DFT results

rVV10 predicts that monoclinic InGaSe₂Te (space group Cm) has a bulk modulus K of 32 GPa.
EAM (force field) gives CoPdNi2 (space group R3m) (+1.2% biaxial strain in the (0001) plane) a ΔE vs. the undeformed cell of 3.029 meV atom⁻¹ and an average in-plane stress (tensile positive) of 3.199 GPa.
r2SCAN meta-GGA predicts that orthorhombic RuSi (space group Pnma) has a volume per atom of 13 Å³/atom.
HSE12 gives Pt5Au (space group P4/mmm) (-1.2% biaxial strain in the (001) plane) (remark: doubtful) a ΔE vs. the undeformed cell of 2.465 meV atom⁻¹.
DFT (PBEsol) predicts that rhombohedral Fe₃Ag₃O₄ (space group R-3m) (remark: not the ground state) has a density of states within about 0.2 eV of the Fermi energy of 0.781 states/eV per atom, a spin polarization near the Fermi level of -75.63 %, an elastic stiffness coefficient c11 of 46.38 GPa, an elastic stiffness coefficient c12 of 57.69 GPa, an elastic stiffness coefficient c13 of 43.47 GPa and an elastic stiffness coefficient c33 of 82.24 GPa.
HISS gives MgRuIn (space group Pmmm) a volume per atom of 20 Å³/atom.
DFT-LDA predicts that WN (space group Pm-3m) (+2% biaxial strain in the (001) plane) has a density of states within about 0.2 eV of the Fermi energy of 0.308 states/eV per atom, a ΔE vs. the undeformed cell of 26.24 meV atom⁻¹ and an average in-plane stress (tensile positive) of 18.05 GPa.
PET-MAD-S 1.6 (machine-learned potential) predicts that tetragonal VSiSb (space group P4/nmm) (remark: without LO-TO splitting) has a highest Γ-point phonon frequency of 390 cm^-1.
RPA@r2SCAN gives MgHfN2 (space group I41/amd) a ΔEf of -1.6 eV atom⁻¹.
PET-MAD-S 1.6 (machine-learned potential) gives rhombohedral LiAuH₂ (space group R-3m) (+1.5% uniaxial strain parallel to [0001]) a ΔE vs. the undeformed cell of 0.652 meV atom⁻¹ and a uniaxial stress (tension positive) of 1.257 GPa.
r2SCAN meta-GGA gives tetragonal BaZnGa (space group P4/nmm) a volume per atom of 27 Å³/atom.
DFT (PBEsol) gives cubic SrHfO₃ (space group Pm-3m) (P = 10 GPa) (remark: without LO-TO splitting) a highest Γ-point phonon frequency of 662 cm^-1.
PET-OMat-S (machine-learned potential) gives tetragonal GdRh₂In (space group I4/mmm) a volume per atom of 19 Å³/atom.
HSE06 hybrid DFT gives MgCd2HgSe4 (space group I-42m) (+2.4% biaxial strain in the (001) plane) a volume per atom of 29 Å³/atom.
HSE06 hybrid DFT predicts that MnIrCoGe (space group F-43m) has a bulk modulus K of 181 GPa.
DFT (PBEsol) gives CdSnAsSb (space group R3m) a density of states within about 0.2 eV of the Fermi energy of 0.080 states/eV per atom, a GH of 17.17 GPa, a VRH Young's modulus of 45.72 GPa, an elastic stiffness coefficient c11 of 80.21 GPa, an elastic stiffness coefficient c12 of 40.62 GPa and an elastic stiffness coefficient c13 of 23.77 GPa.